amorphous Si3N4 with 4.3 NH2 and 4.3 NH per nm², carrying the product of Ru(tmm)(CO)3 → Ru(tmm)(CO)2* + CO, reaction Ru(tmm)(CO)2* + H2 → Ru(tmm)(CO)2(H2) (which leaves the surface), 1.16 nm² cell by r²SCAN+rVV10 (remark: one patch of a glass that a learned potential made; the slab has a lower form) → Ru–H separation at the saddle point for the bond that forms 2.48 Å, dTS(Ru–N) of the bond cleaved in the reaction 3.01 Å, lower bound for the imaginary normal-mode frequency of the first-order saddle point 70 cm-1, ZPE contribution to the energy of the transition state measured from the separated reactants 0.03 eV
methylated amorphous SiO2 (a model of SiOCH), with 2.8 Si-CH3 and 1.4 OH per nm², carrying the product of O-H* + Ru(dmbd)(CO)3 → O-Ru(CO)3(dmbd·H)*, reaction Ru(CO)3(dmbd·H)* + H2 → Ru(CO)2(dmbd·H)(H2)* + CO, 1.45 nm² cell by r²SCAN+rVV10 (remark: one patch of a glass that a learned potential made; the saddle may be that of another motion; the slab may have a lower form) → Ru–H separation at the saddle point for the bond that forms 2.80 Å, dTS(Ru–C) of the bond cleaved in the reaction 3.76 Å, lower bound for the imaginary normal-mode frequency of the first-order saddle point 93 cm-1